First-principles data

Crystal & Space group & System & Functional & Remark & Result \\
\hline
reaction NbI2* + H* → NbI* + HI* on Si-terminated NbSi2(10-12) & - & - & harmonic transition-state theory on optB88-vdW//rev-vdW-DF2 & the same calculation in rev-vdW-DF2 missed its lab check on barriers; the surface itself rearranges; a lower path, on which other bonds change too, may exist & log10 of the forward rate constant in s⁻¹ (200 °C, per site at unit coverages) -11.1; log10 of the forward rate constant in s⁻¹ (300 °C, per site at unit coverages) -6.7; log10 of the forward rate constant in s⁻¹ (400 °C, per site at unit coverages) -3.6; log10 of the backward rate constant in s⁻¹ (300 °C, per site at unit coverages) 8.5 \\
3C-SiC & F-43m & interstitial Au, charge +1, no free-carrier scattering, 1e20 defects/cm³ & PBEsol (partly with r2SCAN force constants) + T-matrix and Boltzmann transport & the same calculation in r2SCAN missed its lab check on dopants that give free carriers; the defect's scattering is probably a little low; from a small supercell, whose images affect the defect strongly & lattice thermal conductivity at 200 K 137 W/(m K); lattice thermal conductivity at 400 K 103 W/(m K); lattice thermal conductivity at 600 K 82.6 W/(m K) \\